Computed values

Calculations on Zr on the Hf site in ScHfP<sub>2</sub> [I4<sub>1</sub>/amd, #141] (1 in 8) with r²SCAN yield a substitutional energy of -0.3 eV.